According to r2SCAN, a Sn_Ge-F_i pair in germanium (at the measured lattice, charge +1, atom: Ge with 1 F at 1.88 Å and 3 Ge at 2.42 to 2.43 Å, 1.9 Å from the defect) has a ground-state Bader charge of Ge of 0.42 e and a Bader charge difference Δq of Ge (defective minus pristine crystal) of 0.42 e.
According to r2SCAN, an extra Ge atom in amorphous Ru46W28N26 (relaxed from the largest voids, mean over sites) (remark: a learned potential made the glass) has a Ge Bader charge in the transition state for the lowest-barrier migration hop of 0.30 e, a QTAIM atomic volume of Ge at the saddle point of the hop with the smallest migration barrier of 14.5 Å³, an on-site magnetic moment of germanium at the saddle point of the lowest-activation-energy hop of 0 μ_B and a closest-atom distance from Ge at the transition state of the lowest-barrier diffusion hop of 2.24 Å.
At the r2SCAN level, Ir_Ge in rutile germanium oxide (P4_2/mnm, tetragonal) (charge -1, atom: Ge with 6 O at 1.84 to 1.93 Å, 2.9 Å from the defect) shows a ground-state Bader charge of Ge of 2.59 e and a Bader charge difference Δq of Ge (defective minus pristine crystal) of 0.01 e.
At the r2SCAN level, vacancy-mediated germanium diffusion in zirconium monocarbide (Fm-3m, cubic) (substitutional on the Zr site, paired with V_Zr) shows a QTAIM (Bader) net atomic charge of Ge at the saddle point of 0.98 e, a magnetic moment of Ge at the transition state of 0 μ_B, a defect relaxation volume in the saddle-point configuration of 3.8 Å³ and a minimum Ge-C distance at the transition state of 2.02 Å.
According to r2SCAN, Ge migration by the vacancy mechanism in RhAl (Pm-3m) (on Rh's site, paired with a vacancy of Rh) has a QTAIM (Bader) net atomic charge of Ge at the saddle point of -1.23 e, a magnetic moment of Ge at the transition state of 0 μ_B, a defect relaxation volume in the saddle-point configuration of 8.2 Å³, a minimum Ge-Al distance at the transition state of 2.62 Å and a minimum Ge-Rh distance at the transition state of 2.92 Å.
At the r2SCAN level, a Ge_Ga-In_Ga pair in beta-gallia (C2/m, monoclinic) (charge +1, on the Ga site with 4 O at 1.84 to 1.87 Å and the Ga site with 6 O at 1.94 to 2.07 Å, atom: Ge with 4 O at 1.76 to 1.78 Å, part of the defect) shows a ground-state Bader charge of Ge of 2.45 e.
At the r2SCAN level, Ge_Ti in Ti2AlC (P6_3/mmc, hexagonal) shows a partial charge on germanium from Bader analysis of 0.27 e, a Ge site moment, m(Ge) of 0 μ_B, a relaxation volume of -2.0 Å³ and a minimum Ge-C distance of 2.17 Å.
According to r²SCAN on r²SCAN+rVV10 geometries, a surface Ge atom (bonded to 2 Ge and Si, and to W of the adsorbate; 0.5 Å below the adsorbate-free surface's top heavy atom) beside reacted WF6 (split into F5W (on Ge and Si) and F (on Si)) on bare Si0.5Ge0.5(100) in the p(2×2) buckled-dimer reconstruction (surface coverage 0.82 nm⁻²) (remark: one random arrangement of the alloy; other products may be lower) has a ground-state Bader charge of Ge of -0.10 e.
According to r2SCAN, vacancy-mediated germanium diffusion in ScAl (Pm-3m, cubic) (substitutional on the Al site, paired with V_Al) has a QTAIM (Bader) net atomic charge of Ge at the saddle point of -1.90 e, a magnetic moment of Ge at the transition state of 0 μ_B, a defect relaxation volume in the saddle-point configuration of 7.0 Å³, a minimum Ge-Sc distance at the transition state of 2.84 Å and a minimum Ge-Al distance at the transition state of 3.40 Å.